At the HSE06 + SOC level, hole carriers in AgGeSiP3 (space group No. 8) shows a thermopower at room temperature for a doping level of 1e+18 cm⁻³ of 473 uV/K, a thermopower at room temperature for a doping level of 1e+19 cm⁻³ of 281 uV/K, a thermopower at room temperature for a doping level of 1e+20 cm⁻³ of 112 uV/K and a thermopower at room temperature for a doping level of 1e+21 cm⁻³ of 23 uV/K. According to r²SCAN + SOC, hole carriers in cubic K2SiF6 (remark: The holes are so heavy that they may hop rather than move in bands, which the calculation assumes) has a thermopower at room temperature for a doping level of 1e+18 cm⁻³ of 854 uV/K, a thermopower at room temperature for a doping level of 1e+19 cm⁻³ of 655 uV/K, a thermopower at room temperature for a doping level of 1e+20 cm⁻³ of 457 uV/K and a thermopower at room temperature for a doping level of 1e+21 cm⁻³ of 259 uV/K. According to r²SCAN + SOC, holes in AgC2O2 (space group P21/c) has a thermopower at room temperature for a doping level of 1e+18 cm⁻³ of 683 uV/K, a thermopower at room temperature for a doping level of 1e+19 cm⁻³ of 485 uV/K, a thermopower at room temperature for a doping level of 1e+20 cm⁻³ of 289 uV/K and a thermopower at room temperature for a doping level of 1e+21 cm⁻³ of 108 uV/K. At the r²SCAN + SOC level, hole carriers in Rb2CO3 (space group No. 14) (remark: The holes are so heavy that they may hop rather than move in bands, which the calculation assumes) shows a thermopower at room temperature for a doping level of 1e+18 cm⁻³ of 778 uV/K, a thermopower at room temperature for a doping level of 1e+19 cm⁻³ of 579 uV/K, a thermopower at room temperature for a doping level of 1e+20 cm⁻³ of 381 uV/K and a thermopower at room temperature for a doping level of 1e+21 cm⁻³ of 181 uV/K. At the r²SCAN + SOC level, hole carriers in Bi2InS4F (space group No. 12) shows a thermopower at room temperature for a doping level of 1e+18 cm⁻³ of 655 uV/K, a thermopower at room temperature for a doping level of 1e+19 cm⁻³ of 458 uV/K, a thermopower at room temperature for a doping level of 1e+20 cm⁻³ of 270 uV/K and a thermopower at room temperature for a doping level of 1e+21 cm⁻³ of 111 uV/K. At the r²SCAN + SOC level, holes in Au4SnP10 (space group R3m) (remark: The undoped crystal's own electrons and holes change the coefficient by 10 μV/K or more up to 10²⁰ per cm³ at 300 K, up to 10²⁰ at 600 K and up to 10²¹ at 900 K, and the second set's often at heavier doping and lower temperature too. Those values, of which some even have their sign reversed, hang on the overlap, and on giving electrons and holes the same relaxation time. r2SCAN can close a real gap. HSE06 gives these bands no gap) shows a thermopower at room temperature for a doping level of 1e+18 cm⁻³ of 0 uV/K, a thermopower at room temperature for a doping level of 1e+19 cm⁻³ of 1 uV/K, a thermopower at room temperature for a doping level of 1e+20 cm⁻³ of 4 uV/K and a thermopower at room temperature for a doping level of 1e+21 cm⁻³ of 35 uV/K. According to r²SCAN + SOC, electron transport in C18H15AgN4O4 (space group No. 2) (remark: The electrons are so heavy that they may hop rather than move in bands, which the calculation assumes) has a thermopower at room temperature for a doping level of 1e+18 cm⁻³ of -743 uV/K, a thermopower at room temperature for a doping level of 1e+19 cm⁻³ of -544 uV/K, a thermopower at room temperature for a doping level of 1e+20 cm⁻³ of -345 uV/K and a thermopower at room temperature for a doping level of 1e+21 cm⁻³ of -138 uV/K. According to HSE06 + SOC, holes in Y3BiO6 (space group R-3) has a thermopower at room temperature for a doping level of 1e+18 cm⁻³ of 690 uV/K, a thermopower at room temperature for a doping level of 1e+19 cm⁻³ of 491 uV/K, a thermopower at room temperature for a doping level of 1e+20 cm⁻³ of 293 uV/K and a thermopower at room temperature for a doping level of 1e+21 cm⁻³ of 96 uV/K. According to r²SCAN + SOC, hole carriers in Sm4N2S3 (space group No. 12) has a thermopower at room temperature for a doping level of 1e+18 cm⁻³ of 518 uV/K, a thermopower at room temperature for a doping level of 1e+19 cm⁻³ of 323 uV/K, a thermopower at room temperature for a doping level of 1e+20 cm⁻³ of 148 uV/K and a thermopower at room temperature for a doping level of 1e+21 cm⁻³ of 33 uV/K. According to r²SCAN + SOC, hole carriers in BaPbSi2O6 (space group No. 63) has a thermopower at room temperature for a doping level of 1e+18 cm⁻³ of 723 uV/K, a thermopower at room temperature for a doping level of 1e+19 cm⁻³ of 525 uV/K, a thermopower at room temperature for a doping level of 1e+20 cm⁻³ of 327 uV/K and a thermopower at room temperature for a doping level of 1e+21 cm⁻³ of 138 uV/K. According to r²SCAN + SOC, hole carriers in Ag2ZnSnTe2S2 (space group No. 42) (remark: The undoped crystal's own electrons and holes change the coefficient by 10 μV/K or more up to 10²⁰ per cm³ at 300 K, up to 10²⁰ at 600 K and up to 10²⁰ at 900 K, and the second set's often at heavier doping and lower temperature too. Those values hang on the overlap, and on giving electrons and holes the same relaxation time. r2SCAN can close a real gap. HSE06 gives these bands a gap of 0.24 eV) has a thermopower at room temperature for a doping level of 1e+18 cm⁻³ of 19 uV/K, a thermopower at room temperature for a doping level of 1e+19 cm⁻³ of 55 uV/K, a thermopower at room temperature for a doping level of 1e+20 cm⁻³ of 165 uV/K and a thermopower at room temperature for a doping level of 1e+21 cm⁻³ of 54 uV/K. According to HSE06 + SOC, electron transport in SnP2Se3S3 (space group No. 146) has a thermopower at room temperature for a doping level of 1e+18 cm⁻³ of -368 uV/K, a thermopower at room temperature for a doping level of 1e+19 cm⁻³ of -182 uV/K, a thermopower at room temperature for a doping level of 1e+20 cm⁻³ of -82 uV/K and a thermopower at room temperature for a doping level of 1e+21 cm⁻³ of -59 uV/K. At the r²SCAN + SOC level, holes in NaMgH3 (space group Pnma) shows a thermopower at room temperature for a doping level of 1e+18 cm⁻³ of 535 uV/K, a thermopower at room temperature for a doping level of 1e+19 cm⁻³ of 338 uV/K, a thermopower at room temperature for a doping level of 1e+20 cm⁻³ of 157 uV/K and a thermopower at room temperature for a doping level of 1e+21 cm⁻³ of 82 uV/K. According to HSE06 + SOC, electron transport in Hg2CdTeSe2 (space group No. 36) has a thermopower at room temperature for a doping level of 1e+18 cm⁻³ of -111 uV/K and a thermopower at room temperature for a doping level of 1e+19 cm⁻³ of -39 uV/K. According to HSE06 + SOC, hole carriers in TlAs2O6 (space group No. 162) has a thermopower at room temperature for a doping level of 1e+18 cm⁻³ of 680 uV/K, a thermopower at room temperature for a doping level of 1e+19 cm⁻³ of 482 uV/K, a thermopower at room temperature for a doping level of 1e+20 cm⁻³ of 288 uV/K and a thermopower at room temperature for a doping level of 1e+21 cm⁻³ of 121 uV/K. According to HSE06 + SOC, electron transport in langasite-type Ba3Ga3TaSi2O14 has a thermopower at room temperature for a doping level of 1e+18 cm⁻³ of -444 uV/K, a thermopower at room temperature for a doping level of 1e+19 cm⁻³ of -252 uV/K, a thermopower at room temperature for a doping level of 1e+20 cm⁻³ of -96 uV/K and a thermopower at room temperature for a doping level of 1e+21 cm⁻³ of -34 uV/K. At the HSE06 + SOC level, electron transport in YCuSnS3 (space group No. 11) shows a thermopower at room temperature for a doping level of 1e+18 cm⁻³ of -507 uV/K, a thermopower at room temperature for a doping level of 1e+19 cm⁻³ of -312 uV/K, a thermopower at room temperature for a doping level of 1e+20 cm⁻³ of -149 uV/K and a thermopower at room temperature for a doping level of 1e+21 cm⁻³ of -42 uV/K. According to HSE06 + SOC, electron transport in B1 CsF has a thermopower at room temperature for a doping level of 1e+18 cm⁻³ of -382 uV/K, a thermopower at room temperature for a doping level of 1e+19 cm⁻³ of -193 uV/K, a thermopower at room temperature for a doping level of 1e+20 cm⁻³ of -62 uV/K and a thermopower at room temperature for a doping level of 1e+21 cm⁻³ of -41 uV/K. According to r²SCAN + SOC, hole carriers in Ba2MgS3 (space group No. 62) has a thermopower at room temperature for a doping level of 1e+18 cm⁻³ of 544 uV/K, a thermopower at room temperature for a doping level of 1e+19 cm⁻³ of 348 uV/K, a thermopower at room temperature for a doping level of 1e+20 cm⁻³ of 174 uV/K and a thermopower at room temperature for a doping level of 1e+21 cm⁻³ of 57 uV/K. According to HSE06 + SOC, hole carriers in K3NaW2O8 (space group No. 15) (remark: The holes are so heavy that they may hop rather than move in bands, which the calculation assumes) has a thermopower at room temperature for a doping level of 1e+18 cm⁻³ of 827 uV/K, a thermopower at room temperature for a doping level of 1e+19 cm⁻³ of 629 uV/K, a thermopower at room temperature for a doping level of 1e+20 cm⁻³ of 430 uV/K and a thermopower at room temperature for a doping level of 1e+21 cm⁻³ of 231 uV/K. At the r²SCAN + SOC level, electrons in wurtzite-stannite Cu2HgGeS4 (space group Pmn21) (remark: The undoped crystal's own electrons and holes change the coefficient by 10 μV/K or more up to 10¹⁸ per cm³ at 600 K and up to 10¹⁹ at 900 K, and the second set's often at heavier doping and lower temperature too. Those values hang on the gap, and on giving electrons and holes the same relaxation time. r2SCAN usually makes a gap too narrow. HSE06 gives these bands a gap of 1.18 eV) shows a thermopower at room temperature for a doping level of 1e+18 cm⁻³ of -210 uV/K, a thermopower at room temperature for a doping level of 1e+19 cm⁻³ of -76 uV/K and a thermopower at room temperature for a doping level of 1e+20 cm⁻³ of -26 uV/K. At the r²SCAN + SOC level, holes in Cs2In3 (space group I4/mmm) (remark: The undoped crystal's own electrons and holes change the coefficient by 10 μV/K or more up to 10²⁰ per cm³ at 300 K, up to 10²⁰ at 600 K and up to 10²⁰ at 900 K, and the second set's often at heavier doping and lower temperature too. Those values, of which some even have their sign reversed, hang on the gap, and on giving electrons and holes the same relaxation time. r2SCAN can close a real gap. HSE06 gives these bands a gap of 0.16 eV) shows a thermopower at room temperature for a doping level of 1e+18 cm⁻³ of -83 uV/K, a thermopower at room temperature for a doping level of 1e+19 cm⁻³ of -60 uV/K, a thermopower at room temperature for a doping level of 1e+20 cm⁻³ of 90 uV/K and a thermopower at room temperature for a doping level of 1e+21 cm⁻³ of 19 uV/K. At the HSE06 + SOC level, electron transport in CaSn5Se6 (space group No. 12) shows a thermopower at room temperature for a doping level of 1e+18 cm⁻³ of -326 uV/K, a thermopower at room temperature for a doping level of 1e+19 cm⁻³ of -184 uV/K, a thermopower at room temperature for a doping level of 1e+20 cm⁻³ of -82 uV/K and a thermopower at room temperature for a doping level of 1e+21 cm⁻³ of -24 uV/K. At the HSE06 + SOC level, hole carriers in Al2SnS4 (space group No. 66) shows a thermopower at room temperature for a doping level of 1e+18 cm⁻³ of 405 uV/K, a thermopower at room temperature for a doping level of 1e+19 cm⁻³ of 216 uV/K, a thermopower at room temperature for a doping level of 1e+20 cm⁻³ of 90 uV/K and a thermopower at room temperature for a doping level of 1e+21 cm⁻³ of 38 uV/K.